Calculated properties

compound  case  functional  remark  result
cubic SrTiO3 (Pm-3m) with Ta on 12.5% of the Ti sites (2.1×10²¹ cm⁻³)  periodic array of neutral dopants, at the undoped r2SCAN lattice, no spin-orbit coupling  TASK on r2SCAN geometries  not checked against measurements; forms that distort the whole host were lower  band velocity renormalization v/v_undoped at the Fermi surface (corrected for Brillouin-zone folding) 1.04; unfolded spectral weight at the Fermi wave vector kF 99 %; site-projected band weight on Ta (Fermi surface) 6.3 %; replaced-atom character of the undoped band at the Fermi surface 12 %
2H-MoS2 (space group P63/mmc) with C replacing 2.08% of the S atoms (7.7×10²⁰ cm⁻³)  ordered uncharged dopants in a bulk layered crystal, r2SCAN+rVV10-optimized lattice of the undoped material, spin-orbit effects ignored  HSE06 on r2SCAN+rVV10 geometries  not checked against measurements  band velocity relative to the undoped band's, corrected for the dopant array's band folding, valence band, at the level one hole per dopant would reach 0.79; surviving spectral weight of the unfolded band (VB, at the energy for 1 hole/dopant) 84 %; C character of the VB at the one-hole-per-dopant Fermi level 1.4 %; valence-band character on the replaced host atom in the undoped crystal at the one-hole-per-dopant Fermi level 0.7 %
I-doped In2O3 (Ia-3, 4.8×10²⁰ cm⁻³, 1.04% of O sites substituted)  without spin-orbit coupling, periodic arrangement of neutral dopant atoms, undoped bulk r2SCAN cell dimensions  r²SCAN  not checked against measurements  band velocity renormalization v/v_undoped at the Fermi surface (corrected for Brillouin-zone folding) 1; unfolded spectral weight at the Fermi wave vector kF 97 %; site-projected band weight on I (Fermi surface) 0.8 %; replaced-atom character of the undoped band at the Fermi surface 0.4 %
GaN (P63mc) with Sc on 6.25% of the Ga sites (2.7×10²¹ cm⁻³)  periodic array of neutral dopants, at the undoped r2SCAN lattice, no spin-orbit coupling  HSE06 on r2SCAN geometries  not checked against measurements  conduction-band velocity normalised to the undoped value, after correction for supercell folding, at the energy to which one electron per dopant would fill the band 0.97; conduction-band unfolding weight at the nominal Fermi energy for one electron per impurity 90 %; fraction of conduction-band weight on scandium at the level one electron per dopant would fill to 3.6 %; projection of the pristine host conduction band onto the atom the dopant replaces, at the Fermi energy assuming one electron per dopant 2.1 %
diamond:Sn (Fd-3m host, 0.781% Sn occupancy of the C sites, 1.4×10²¹ dopants per cm³)  without spin-orbit coupling, periodic arrangement of neutral dopant atoms, undoped bulk r2SCAN cell dimensions  TASK on r2SCAN geometries  not checked against measurements  conduction-band velocity normalised to the undoped value, after correction for supercell folding, at the energy to which one electron per dopant would fill the band 0.99; conduction-band unfolding weight at the nominal Fermi energy for one electron per impurity 84 %; fraction of conduction-band weight on tin at the level one electron per dopant would fill to 1.0 %; projection of the pristine host conduction band onto the atom the dopant replaces, at the Fermi energy assuming one electron per dopant 0.8 %
Te-doped AlAs (F-43m, 3.4×10²⁰ cm⁻³, 1.56% of As sites substituted)  without spin-orbit coupling, periodic arrangement of neutral dopant atoms, undoped bulk r2SCAN cell dimensions  LAK on r2SCAN geometries  not checked against measurements  band velocity renormalization v/v_undoped at the Fermi surface (corrected for Brillouin-zone folding) 1; unfolded spectral weight at the Fermi wave vector kF 97 %; site-projected band weight on Te (Fermi surface) 2.1 %; replaced-atom character of the undoped band at the Fermi surface 0.7 %
MgZnO2 (Pmc21) with H replacing 3.12% of the O atoms, i.e. 1.3×10²¹ H atoms per cm³  ordered alloy, periodic array of neutral dopants, site beside 2 Mg and 2 Zn, at the undoped r2SCAN lattice, site symmetry m, no spin-orbit coupling  LAK on r2SCAN geometries  not checked against measurements; another form is close in energy, and other methods may prefer it  band velocity renormalization v/v_undoped at the Fermi surface (corrected for Brillouin-zone folding) 0.79; unfolded spectral weight at the Fermi wave vector kF 77 %; site-projected band weight on H (Fermi surface) 0.9 %; replaced-atom character of the undoped band at the Fermi surface 2.0 %
Mg-doped GaSb (F-43m, 2.7×10²⁰ cm⁻³, 1.56% of Ga sites substituted)  ordered neutral dopants, r2SCAN+rVV10 lattice parameters of the pristine host, spin-orbit coupling neglected  r²SCAN  not checked against measurements  band velocity renormalization v/v_undoped at the Fermi surface (corrected for Brillouin-zone folding) 0.97; unfolded spectral weight at the Fermi wave vector kF 97 %; site-projected band weight on Mg (Fermi surface) 0.3 %; replaced-atom character of the undoped band at the Fermi surface 0.4 %
GaSb:Ge (F-43m, [Ge] = 1.1×10²¹ cm⁻³, 6.25% of the Sb sublattice)  ordered neutral dopants, r2SCAN+rVV10 lattice parameters of the pristine host, spin-orbit coupling neglected  LAK on r2SCAN geometries  not checked against measurements  band velocity renormalization v/v_undoped at the Fermi surface (corrected for Brillouin-zone folding) 1; unfolded spectral weight at the Fermi wave vector kF 97 %; site-projected band weight on Ge (Fermi surface) 4.7 %; replaced-atom character of the undoped band at the Fermi surface 4.7 %
4H-SiC (P63mc) with Se on 1.56% of the Si sites (7.6×10²⁰ cm⁻³)  periodic array of neutral dopants, site beside 4 C (quasi-cubic), at the undoped r2SCAN lattice, site symmetry 3m, no spin-orbit coupling  HSE06 on r2SCAN geometries  not checked against measurements; another form is close in energy, and other methods may prefer it  conduction-band velocity normalised to the undoped value, after correction for supercell folding, at the energy to which one electron per dopant would fill the band 0.85; conduction-band unfolding weight at the nominal Fermi energy for one electron per impurity 81 %; fraction of conduction-band weight on selenium at the level one electron per dopant would fill to 13 %; projection of the pristine host conduction band onto the atom the dopant replaces, at the Fermi energy assuming one electron per dopant 1.0 %
anatase TiO2 (I41/amd) with a 6.25% Sb fraction on the Ti sublattice (1.8×10²¹ cm⁻³)  without spin-orbit coupling, periodic arrangement of neutral dopant atoms, undoped bulk r2SCAN cell dimensions  r²SCAN  not checked against measurements  band velocity renormalization v/v_undoped at the Fermi surface (corrected for Brillouin-zone folding) 0.97; unfolded spectral weight at the Fermi wave vector kF 90 %; site-projected band weight on Sb (Fermi surface) 0.2 %; replaced-atom character of the undoped band at the Fermi surface 6.0 %
3C-SiC (space group F-43m) doped with 1.5×10²¹ cm⁻³ Pb occupying 3.12% of the C sites  without spin-orbit coupling, periodic arrangement of neutral dopant atoms, undoped bulk r2SCAN cell dimensions  LAK on r2SCAN geometries  not checked against measurements  conduction-band velocity normalised to the undoped value, after correction for supercell folding, at the energy to which one electron per dopant would fill the band 1.04; conduction-band unfolding weight at the nominal Fermi energy for one electron per impurity 72 %; fraction of conduction-band weight on lead at the level one electron per dopant would fill to 6.3 %; projection of the pristine host conduction band onto the atom the dopant replaces, at the Fermi energy assuming one electron per dopant 0.8 %
anatase TiO2 (I41/amd) with Hf on 3.12% of the Ti sites (9.1×10²⁰ cm⁻³)  periodic array of neutral dopants, at the undoped r2SCAN lattice, no spin-orbit coupling  TASK on r2SCAN geometries  not checked against measurements  conduction-band velocity normalised to the undoped value, after correction for supercell folding, at the energy to which one electron per dopant would fill the band 1; conduction-band unfolding weight at the nominal Fermi energy for one electron per impurity 95 %; fraction of conduction-band weight on hafnium at the level one electron per dopant would fill to 0.3 %; projection of the pristine host conduction band onto the atom the dopant replaces, at the Fermi energy assuming one electron per dopant 3.0 %
Nb-doped rutile GeO2 (P42/mnm) with 2.08% of the Ge sites substituted (7.5×10²⁰ cm⁻³)  without spin-orbit coupling, periodic arrangement of neutral dopant atoms, undoped bulk r2SCAN cell dimensions  LAK on r2SCAN geometries  not checked against measurements  conduction-band velocity normalised to the undoped value, after correction for supercell folding, at the energy to which one electron per dopant would fill the band 0.98; conduction-band unfolding weight at the nominal Fermi energy for one electron per impurity 97 %; fraction of conduction-band weight on niobium at the level one electron per dopant would fill to 0.2 %; projection of the pristine host conduction band onto the atom the dopant replaces, at the Fermi energy assuming one electron per dopant 1.2 %
3C-SiC (space group F-43m) doped with 3.0×10²¹ cm⁻³ Tl occupying 6.25% of the C sites  without spin-orbit coupling, periodic arrangement of neutral dopant atoms, undoped bulk r2SCAN cell dimensions  TASK on r2SCAN geometries  not checked against measurements  band velocity relative to the undoped band's, corrected for the dopant array's band folding, valence band, at the level one hole per dopant would reach 1; surviving spectral weight of the unfolded band (VB, at the energy for 1 hole/dopant) 56 %; Tl character of the VB at the one-hole-per-dopant Fermi level 0.6 %; valence-band character on the replaced host atom in the undoped crystal at the one-hole-per-dopant Fermi level 4.5 %
Zn2SnO4 (P4122) with F on 3.12% of the O sites (1.5×10²¹ cm⁻³)  periodic array of neutral dopants, site beside 3 Zn and 1 Sn, at the undoped r2SCAN lattice, site symmetry 1, no spin-orbit coupling  LAK on r2SCAN geometries  not checked against measurements; another form is close in energy, and other methods may prefer it  band velocity renormalization v/v_undoped at the Fermi surface (corrected for Brillouin-zone folding) 0.99; unfolded spectral weight at the Fermi wave vector kF 98 %; site-projected band weight on F (Fermi surface) 1.2 %; replaced-atom character of the undoped band at the Fermi surface 1.6 %